DFT results

compound; space group; system; method; remark; result
(11-26) Ni9Zn2Ga6Al surface; R-3; -; r²SCAN; on (11−26), next to Ni; "dissociation barrier of adsorbed H2 (r2SCAN) 0.13 eV; r2SCAN saddle-point energy for H2 dissociation -0.02 eV; EFS(H2 dissociation, adjacent fragments, r²SCAN) -0.66 eV"
(101) Ni2SnSb surface; Pmmn; -; r²SCAN; on (101), next to Ni; "dissociation barrier of adsorbed H2 (r2SCAN) 0.04 eV; EFS(H2 dissociation, adjacent fragments, r²SCAN) -0.08 eV"
(11-20) Sm2Mg2NiCuBi4 surface; P3m1; -; r²SCAN; on (11−20), next to Ni and Sm; "dissociation barrier of adsorbed H2 (r2SCAN) 0.11 eV; EFS(H2 dissociation, adjacent fragments, r²SCAN) -0.40 eV"
(010) Mg2PN3 surface; Cc; -; r²SCAN; on (010), next to Mg and N; "dissociation barrier of adsorbed H2 (r2SCAN) 0.34 eV; DFT-r2SCAN reaction barrier for H2 dissociation starting from the free molecule and clean surface 0.17 eV; EFS(H2 dissociation, adjacent fragments, r²SCAN) 0.10 eV; r2SCAN saddle-point energy for H2 dissociation 0.17 eV"
Co2GaGe; P21; (100) surface; r²SCAN; on (100), next to Co; "dissociation barrier of adsorbed H2 (r2SCAN) 0.08 eV; r2SCAN saddle-point energy for H2 dissociation -0.46 eV; EFS(H2 dissociation, adjacent fragments, r²SCAN) -0.46 eV"
(001) TlCu6Pd25S14 surface; Cm; -; r²SCAN; on the TlPd2 side of (001), next to Pd; "dissociation barrier of adsorbed H2 (r2SCAN) 0.43 eV; r2SCAN saddle-point energy for H2 dissociation -0.06 eV; EFS(H2 dissociation, adjacent fragments, r²SCAN) -0.07 eV"
C49 TiSi2; Cmcm; (131) surface; r²SCAN; on (131), next to Ti; "dissociation barrier of adsorbed H2 (r2SCAN) 0.42 eV; r2SCAN saddle-point energy for H2 dissociation -0.03 eV"
(001) RhPd2Au3Be4 surface; Amm2; -; r²SCAN; on the RhAu side of (001), next to Rh; "dissociation barrier of adsorbed H2 (r2SCAN) 0.10 eV; r2SCAN saddle-point energy for H2 dissociation -0.62 eV"
Y4HfN5; I4/m; (001) surface; r²SCAN; on the second side of (001), next to Hf and N; "dissociation barrier of adsorbed H2 (r2SCAN) 0.42 eV; DFT-r2SCAN reaction barrier for H2 dissociation starting from the free molecule and clean surface 0.31 eV; EFS(H2 dissociation, adjacent fragments, r²SCAN) -0.18 eV; r2SCAN saddle-point energy for H2 dissociation 0.31 eV"
(010) MnSc2Se2S2 surface; Cm; -; r²SCAN; on (010), next to Mn; "dissociation barrier of adsorbed H2 (r2SCAN) 1.44 eV; DFT-r2SCAN reaction barrier for H2 dissociation starting from the free molecule and clean surface 1.25 eV; r2SCAN saddle-point energy for H2 dissociation 1.25 eV"
LiNiAu6; Fm-3m; (111) surface; r²SCAN; on the NiAu3 side of (111), next to Au and Ni; "dissociation barrier of adsorbed H2 (r2SCAN) 0.32 eV; r2SCAN saddle-point energy for H2 dissociation -0.12 eV; EFS(H2 dissociation, adjacent fragments, r²SCAN) -0.32 eV"